Formula; Space group; Method; Worst-axis resistivity scaling figure of merit ρ_0 × λ [×10⁻¹⁶ Ω m²]
tetragonal Ir₅RhLa₈; I4̄; r²SCAN; 29.0